Computed values

Compound, Space group, System, Functional, Remark, Result
bare Co(0001) slab, -, "C atom (bonded to 3 H and C) of intact adsorbed acetic acid, 1.19 nm⁻² coverage", r2SCAN ΔSCF on r2SCAN+rVV10 geometries, the hole is probably overscreened in this small cell, "C 1s binding energy (referenced to the Fermi level, calibrated to one measured line) 286.05 eV"
Hf adatom on a free-standing 1T-SnS₂ monolayer containing a single top-layer S vacancy, -, -, HSE06+rVV10 on r2SCAN+rVV10 geometries, "not checked against measurements; may not be converged; a trap on the path costs more to leave; from below, a trap on the path costs more to leave; the highest hop lies on one face, not in the crossing", "crossing barrier from the upper face to the lower face, with the landed adatom as initial state 0.77 eV; activation energy for passing through the sheet from below, starting from the landing site 1.56 eV"
amorphous InGaZnO4, -, "Zn atom (bonded to 5 O; 3.70 Å from the defect) at interstitial H (charge +1; as a hydroxyl; nearest metals Zn at 2.2 Å, In at 2.5 Å, In at 2.6 Å, Ga at 2.6 Å and In at 2.7 Å)", HSE06 on r2SCAN geometries, such values missed their lab check; a learned potential made the glass, ⁶⁷Zn C_Q -15.9 MHz
Ta(NH₃)Br* → Ta(HBr)(NH₂)* on the N-terminated ε-TaN(101̄1) surface, -, -, harmonic transition-state theory on optB88-vdW//rev-vdW-DF2, the same calculation in rev-vdW-DF2 missed its lab check on barriers, log10 of the forward rate constant in s⁻¹ at 200 °C -5.8; log10 of the forward rate constant in s⁻¹ at 300 °C -2.4; log10 of the forward rate constant in s⁻¹ at 400 °C -0.1; log10(k_rev/s⁻¹) at 300 °C 9.8
c-BAs, -, "substitutional copper impurity at the boron site, charge state -2", r²SCAN, -, isotropic on-site force constant of Cu 14.5 eV/Å²
amorphous 1:3:2 indium-gallium-zinc oxide, -, "mean spectrum of 8 random O atoms, defect-free, melt-quenched sample 4, broadened by 1 eV, energy scale aligned to the experimental peak of ZnO", r2SCAN with half a core hole, not checked against measurements; a learned potential made the glass, O K-edge peak absorption cross section (single peak) 1.16 Mb
amorphous 1:1:2 indium-gallium-zinc oxide, -, "O atom (bonded to 2 Ga and 1 Zn; 3.83 Å from the defect) at an O vacancy holding two H (charge 0; as two H on metals; the missing O was bonded to 2 In and 2 Zn; nearest metals Zn at 2.1 Å, Zn at 2.2 Å, In at 2.2 Å, In at 2.5 Å and Zn at 3.5 Å)", LAK on r2SCAN geometries, such values missed their lab check; a learned potential made the glass, C_Q (e²qQ/h) of ¹⁷O 5.62 MHz
vacuum-separated Hf₀.₅Zr₀.₅O₂ (112) slab containing 8 cation planes and constructed from the tetragonal structure (space group P42/nmc), -, "Miller indices referred to a 3.6 × 3.6 × 5.2 Å cell, alternating Hf and Zr planes, under +3% biaxial strain, clean surfaces", r2SCAN+rVV10, this method missed its lab check; it may have no barrier to the lower form; only metastable, "relative change in interlayer spacing from the bulk value for cation layers 1 and 2 (layer 1 at the surface, mean of the two faces) -9.0 %; relative change in interlayer spacing from the bulk value for cation layers 2 and 3 (layer 1 at the surface, mean of the two faces) 2.3 %; relative change in interlayer spacing from the bulk value for cation layers 3 and 4 (layer 1 at the surface, mean of the two faces) -2.8 %; relative change in interlayer spacing from the bulk value for cation layers 4 and 5 (layer 1 at the surface, mean of the two faces) 2.9 %"
dimerized Ge(100)-(2×1) slab with one Ge–OH and one Ge–H bond per dimer (all Ge–OH on the same side of the row), -, "band of the C-H stretch of CH2 bonded to C and N (mixed with the symmetric C-H stretch of CH3 bonded to N; the lower in wavenumber of 2 such; one mode per cell) at the reacting site after the step O-H* + Hf(NEtMe)4 → O-Hf(NEtMe)3* + HNEtMe, 1.3 nm² per periodic cell", GGA-PBEsol, "not checked against measurements; the product may have lower forms; rough, from few k-points", "integrated IR absorption intensity per cell, summed over both in-plane polarisations 67 km/mol"
CH₃CH₂C* on Si-terminated C54-TiSi₂(111), -, -, optB88-vdW//rev-vdW-DF2, the same calculation in rev-vdW-DF2 missed its lab check, ΔEf [CH₄(g)/H₂(g) reference] 2.38 eV
Si, -, "gold at an interstitial site, M_tot = 0 μ_B at q = +1, M_tot = 1 μ_B at q = 0", DD-r2SCAN, one charge is never the lowest (negative U); one vibration describes it poorly; from an extrapolated curve; such values missed their lab check, mean number of phonons emitted (Huang–Rhys factor) on relaxing in charge state 0 from the charge +1 geometry 18
2×1 reconstruction of the clean Ge(001) surface, -, "reaction In (second layer) + Ge (top layer) → In (top layer) + Ge (second layer) (direct exchange between the top two layers; the two bonded atoms swap places directly, with no adatom or vacancy to help), in-plane supercell area 2.56 nm²", r2SCAN+rVV10, not checked against measurements, reaction energy -0.56 eV; ΔEr to the product at the lowest-energy site found -0.67 eV
the gas-phase dissociative electron attachment e⁻ + GeCl2(NEtMe) → GeCl2⁻ + NEtMe, -, -, B2GP-PLYP-D3(BJ)//ωB97X-D3(BJ), not checked against measurements, thermochemical onset at 0 K -0.13 eV
gas-phase oxidative addition Rh(C2H4)Cp + CH4 → RhH(C2H4)(CH3)Cp, -, -, ωB97M-V//ωB97X-D3(BJ), this method missed its lab check on transition metals' reaction enthalpies, "enthalpy change of the reaction at 298 K -26.0 kJ mol⁻¹; ΔG_rxn (100 °C, 1 bar) 28.1 kJ mol⁻¹; ΔG_rxn (200 °C, 1 bar) 42.6 kJ mol⁻¹; ΔG_rxn (300 °C, 1 bar) 56.8 kJ mol⁻¹; ΔG_rxn (400 °C, 1 bar) 70.9 kJ mol⁻¹"
free-standing 2H-MoTe₂ monolayer with H at the Te site, -, -, dielectric-dependent range-separated hybrid r2SCAN, -, stable defect charge q (EF = midgap) 0.00 e; highest stable charge state 1 e; lowest accessible stable charge state q -1 e
gas-phase reaction WF6 + Si(OH)(OSiH3)3 → W(OSi(OSiH3)3)F5 + HF, -, second reactant: a molecular model of a lone silanol; surface modeled: silica, ωB97X-D3(BJ), -, "ΔS‡ (298 K, 1 bar, singlet path, vs. separated reactants) -200.4 J/(mol K); zero-point energy correction to the activation enthalpy from separated reactants (singlet pathway) -0.4 kJ mol⁻¹"
Nb-doped 2H-MoS₂ (P63/mmc) with 2% of Mo sites substituted (3.7×10²⁰ cm⁻³), -, "layered bulk crystal, periodic neutral dopants, pristine r2SCAN+rVV10 cell, no SOC", r2SCAN on r2SCAN+rVV10 geometries, not checked against measurements, "relative band velocity at EF (doped/undoped, with the dopant-array band-folding correction) 0.98; spectral weight of the unfolded band at the Fermi surface 89 %; Nb character of the band at the Fermi surface 3.3 %; wavefunction weight of the undoped band on the replaced atom at kF 1.4 %"
crystalline InGaZnO₄ (R3m) at a substitutional Tl doping level of 3.1×10²¹/cm³ (In-site fraction 25%), -, "crystalline, Ga and Zn in distinct layers, ordered neutral dopants, lattice constants fixed at pristine r2SCAN values, SOC neglected", TASK on r2SCAN geometries, not checked against measurements, shift of the lowest split CBM level upon doping -0.421 eV; spectral weight of the lowest level of the split conduction band edge 90 %; energy shift on doping of the second-lowest component of the split conduction band minimum 1.934 eV; spectral weight of the second-lowest level of the split conduction band edge 9 %
NiCl₂(s), R-3m, etch reaction NiCl2(s) + 2 NMe3(g) → NiCl2(NMe3)2(g), HSE06-D3(BJ)//r2SCAN+rVV10, only r2SCAN+rVV10 has a lab check's verdict, overall ΔE per removed atom 0.00 eV
amorphous Al₂O₃ with a surface OH density of 7.2 nm⁻², -, "Si atom (bonded to O and 3 C) of intact adsorbed SiMe3(OMe), 0.90 nm⁻² coverage", r2SCAN ΔSCF on r2SCAN+rVV10 geometries, "its lab check passed, but had no case like this; one small patch, and a learned potential made the glass; the surface is metastable, as it has a lower form", Si 2p3/2 XPS binding energy referred to the vacuum level of the surface before adsorption and calibrated to a single measured peak 106.80 eV
surface reaction CH₃C(CH)CHC(CH₃)CH₂O(ads) + O(ads) → CH₃C(C)CHC(CH₃)CH₂O(ads) + OH(ads) on Ru(0001), -, -, harmonic transition-state theory on optB88-vdW//rev-vdW-DF2, the same calculation in rev-vdW-DF2 missed its lab check on barriers, base-10 logarithm of the per-site forward rate constant in s⁻¹ at 200 °C and unit coverages -1.2; base-10 logarithm of the per-site forward rate constant in s⁻¹ at 300 °C and unit coverages 1.4; base-10 logarithm of the per-site forward rate constant in s⁻¹ at 400 °C and unit coverages 3.2; log10 of the reverse reaction rate per site in s⁻¹ at unit coverages and 300 °C 3.9
F on O's site in amorphous In-Ga-Zn oxide (In:Ga:Zn = 2:1:3), -, "at an O site originally bonded to Zn at 1.98 Å, Zn at 2.08 Å, In at 2.17 Å, In at 2.22 Å, Fermi level at the conduction band minimum, against ½F2 and ½O2", HSE, a learned potential made the glass; not checked against measurements; one site in one model, formation energy of the defect in the +1 charge state -1.14 eV
OH-terminated amorphous HfO₂ (6.7 OH nm⁻²), -, "reaction HfCp2Me2 → Hf(C5H5)2Me* + Me* (HfCp2Me2 = bis(cyclopentadienyl)dimethylhafnium), in-plane cell area 1.19 nm²", r2SCAN+rVV10, one patch of a glass that a learned potential made, "r(Hf–O) for the bond formed, product structure 2.09 Å; r(C–Hf) for the bond formed, product structure 2.32 Å"
one Pd atom on substrate-free graphene with a V6 hole (one C6 ring removed) and one H attached to each of its 6 rim atoms, -, "as adsorbed, periodic sheet model with 72 atoms", r2SCAN+rVV10, -, adatom-side work function 3.92 eV
Mo(110) with adsorbed BI, -, -, rev-vdW-DF2, "this method missed its lab check; some starts fell apart, so it may be short-lived", "ΔEf (vs. BH₃(g), HI(g), H₂(g)) -2.64 eV"
dried a-SiO₂ substrate with strained Si exposed at the surface and free OH at 1.4 groups/nm², -, "reaction O-H* + HfCl4 → O-HfCl3* + HCl at a full inhibitor layer of aniline (bound by aniline → C6H6N* + H*; 1.4 per nm²), in-plane cell area 1.45 nm²", rev-vdW-DF2//r2SCAN+rVV10, not checked against measurements; one patch of a glass that a learned potential made; the slab has a lower form, "transition-state energy relative to the separated reactants -0.35 eV; Ea from the adsorbed state 0.55 eV; shift of the transition-state energy by the inhibitor, inhibited less uninhibited surface, each at its best site -0.14 eV; final-state energy with products adsorbed, relative to reactants at infinite separation -0.80 eV; ΔE_rxn (separated reactants → separated products) -0.37 eV"
gaseous Mo(NtBu), -, name: (tert-butylimido)molybdenum, r2SCAN-D4//ωB97X-D3(BJ), not checked against measurements, anion vertical electron detachment energy (VEDE) 0.64 eV
wurtzite Al0.75Sc0.25N with Be on 18.8% of the cation sites and compensating vacancies on 6.25% of the N sites, -, "stress-free, one quasi-random Al27Sc12Be9N45 cell", r²SCAN, the same calculation in r2SCAN+rVV10 missed its lab check, kt2 (electromechanical coupling) 21.8 %
SrTiO₃ in its perovskite form, -, "0% biaxially strained (110) film, R3c structure, pseudo-cubic axes a ≤ b, single-domain fixed-strain response at 0 K", GGA-PBEsol, "the same calculation in r2SCAN+rVV10 missed its lab check; a very soft mode makes the permittivity uncertain normal to the film; functionals disagree over twofold along one direction; functionals disagree on how polar it is; the cell is polar, so this may be a frozen ferroelectric's response; its symmetry isn't settled; omits the quantum motion that keeps real SrTiO3 non-polar", average static dielectric constant 300; static dielectric constant perpendicular to the film 227; εa(0) 266; static permittivity in the b direction 274; c-axis static κ 360
gaseous CHFCl2, -, name: dichlorofluoromethane, CCSD(T)//ωB97X-D3(BJ), "not checked against measurements; not a one-electron transition, so may not be a spectrum's first strong band", vertical detachment energy of the anion (weakly bound fragments) 4.14 eV
Al(N(CH3)2)3I adsorbed on Al-terminated θ-CuAl2(001), -, -, rev-vdW-DF2, -, sum of net atomic Bader charges over the adsorbate -1.15 e; work function change upon adsorption at one adsorbate per 1.83 nm² -0.24 eV; ω_max of the adsorbate (harmonic) 3047 cm-1
the gas-phase dissociative electron attachment e⁻ + ZnEtI → ZnEt + I⁻, -, -, B2GP-PLYP-D3(BJ)//ωB97X-D3(BJ), not checked against measurements, thermochemical onset at 0 K 0.50 eV